Computed values

We ran transition-state theory on ωB97M-V//r²SCAN+rVV10 on the reaction [C2H2N3]* + Ru(EtCp)2 → EtCp* + [C2H2N3]Ru(EtCp) (Ru(EtCp)2 = bis(ethylcyclopentadienyl)ruthenium) at a full inhibitor layer of 1,2,4-triazole (bound by triazole + OH* → C2H2N3* + H2O; 3.4 per nm²), less one molecule per cell, on OH-terminated amorphous SiO2 (4.1 OH nm⁻²) (1.45 nm² cell, gas at 10 Pa) (remark: not checked against measurements; a higher saddle may lie on the way; from a constrained structure, not a true saddle; one patch of a glass that a learned potential made; the slab has a lower form; with estimated vibrations) and found that its log k (base 10, k in s⁻¹) for the surface reaction from the adsorbed state at 250 °C is -25.3.
When the reaction Mo(CO)6 → Mo(CO)5* + CO at a full inhibitor layer of butyltrihydroxysilane (bound by Si(nBu)(OH)3 + NH2* → SiC4H11O3* + NH3; 3.4 per nm²), less one molecule per cell, on amorphous Si3N4 with 4.3×10¹⁴ cm⁻² NH2 and 4.3×10¹⁴ cm⁻² NH (1.16 nm² cell, gas at 10 Pa) is calculated with transition-state theory on rev-vdW-DF2//r²SCAN+rVV10 (remark: not checked against measurements; from a constrained structure, not a true saddle; its edge-sharing tetrahedra may be unusually reactive; one patch of a glass that a learned potential made; the reference layer relaxed to a lower form; the slab has a lower form; with estimated vibrations), the log k (base 10, k in s⁻¹) for the surface reaction from the adsorbed state at 250 °C is -4.1.
We ran transition-state theory on rev-vdW-DF2//r²SCAN+rVV10 on the reaction O-H* + Mo(NMe2)4 → O-Mo(NMe2)3* + HNMe2 (Mo(NMe2)4 = tetrakis(dimethylamido)molybdenum) at a full inhibitor layer of aniline (bound by aniline + OH* → C6H6N* + H2O; 4.5 per nm²), less one molecule per cell, on OH-terminated amorphous Al2O3 (7.2 OH nm⁻²) (1.11 nm² cell, gas at 10 Pa) (remark: not checked against measurements; from a constrained structure, not a true saddle; one patch of a glass that a learned potential made; the slab has a lower form; with estimated vibrations) and found that its log k (base 10, k in s⁻¹) for the surface reaction from the adsorbed state at 250 °C is -40.2.